Calculated properties

Task: estimate the GGA-PBEsol result for rhombohedral GaB4P4As in R3m (remark: without LO-TO splitting).
Answer: top zone-centre optical mode 765 cm⁻¹

Q: What does LDA give for monoclinic SnPtS4 in C2/m?
A: The electron band mass is 0.42 m0.

Q: What does PET-OMat-S (machine-learned potential) give for rhombohedral InGaNAs in R3m (remark: without LO-TO splitting)?
A: The top zone-centre optical mode is 519 cm⁻¹.

Task: estimate the LDA result for rhombohedral PbZnSiS4 in R3m.
Answer: formation energy per atom -0.50 eV atom⁻¹

Task: estimate the GFN1-xTB (tight binding) result for W3MoSe7Te in P3m1.
Answer: volume 19.1 Å³ per atom

Q: What does GGA-PBEsol give for Au8O3S in P-42m (-0.8% biaxial strain in the (001) plane)?
A: The ε⊥ (normal to the (001) plane) is 1.476 %.

Task: estimate the LDA result for InGaO3 II (-1.5% uniaxial strain along [0001]).
Answer: directionally averaged hole effective mass (harmonic mean) 1.532 m0

Q: What does PET-OMAD-S (machine-learned potential) give for monoclinic Au2Ag3Pd3In2 in Pm (Pm order with 58% unlike pairs)?
A: The volume is 17.0 Å³ per atom.

Q: What does LDA give for rhombohedral MgPbZn4S6 in R3m?
A: The directionally averaged hole effective mass (harmonic mean) is 0.526 m0.

Task: estimate the r²SCAN result for rhombohedral HgRuP2 in R3m (at 1.5 GPa).
Answer: cell parameter a 3.819 Å, c-axis length 19.36 Å, mass density 7.406 g/cm^3, mean NN distance 2.283 Å, minimum first-shell distance around Hg 2.500 Å and longest Hg–neighbour distance in the first coordination sphere 2.553 Å

Task: estimate the MACE-MPA-0 (machine-learned potential) result for orthorhombic Sr2HfTiO6 in Amm2.
Answer: softest optical mode frequency at q = 0 (negative if unstable) 69.60 cm⁻¹

Task: estimate the r²SCAN result for orthorhombic Pd3Bi2CuSn2 in Pmm2.
Answer: formation energy per atom -0.08 eV atom⁻¹

Q: What does LDA give for monoclinic CuSnZn2O4 in C2/m?
A: The electronic DOS in a window of about ±0.2 eV centered on the Fermi energy is 0.205 states/eV per atom.

Q: What does PET-OMat-S (machine-learned potential) give for cubic NbTa in Pm-3m (remark: without LO-TO splitting)?
A: The top zone-centre optical mode is 191 cm⁻¹.

Task: estimate the PET-MAD-S 1.6 (machine-learned potential) result for hexagonal zinc telluride in P63mc (+3% biaxial strain in the (0001) plane).
Answer: elastic strain energy 15.29 meV atom⁻¹ and average in-plane stress (tensile positive) 2.738 GPa

Q: What does HSE03 give for a 2D form of HfSnZr2Te8?
A: The calculated electronic band gap is 0.00 eV.

Q: What does SevenNet-0+D3(BJ) (machine-learned potential) give for zinc-blende InP in F-43m (-1% uniaxial strain along [110])?
A: The softest optical mode frequency at q = 0 (negative if unstable) is 278.4 cm⁻¹.

Task: estimate the revTPSS result for monoclinic zinc metasilicate (ZnSiO3) in C2/m.
Answer: calculated smallest direct gap 2.788 eV

Q: What does mBJ give for cubic AlGe2TaO6 in Fm-3m?
A: The directionally averaged hole effective mass (harmonic mean) is 0.497 m0.

Q: What does SevenNet-0 (machine-learned potential) give for tetragonal HZO (HfZrO4) in P-4m2 (+1.5% biaxial strain in the (001) plane) (remark: without LO-TO splitting)?
A: The top zone-centre optical mode is 607 cm⁻¹.

Task: estimate the PET-OMAD-S (machine-learned potential) result for orthorhombic TiMoSi4 in F222.
Answer: volume 13.5 Å³ per atom

Q: What does PBE+D3(BJ) give for SiPCl in P1 (-1.6% uniaxial strain along [001]) (remark: doubtful: it relaxed to a cell whose proportions differ from the given one's by over 8%)?
A: The electron band mass is 0.84 m0.

Task: estimate the LDA result for a sheet of BiTeI (-0.75% biaxial strain in its plane).
Answer: softest optical mode frequency at q = 0 (negative if unstable) 72.64 cm⁻¹

Task: estimate the PET-OMat-S (machine-learned potential) result for orthorhombic WTa3O8 in Cmmm (+1% biaxial strain in the (001) plane).
Answer: elastic strain energy 2.707 meV atom⁻¹ and average in-plane stress (tensile positive) 3.616 GPa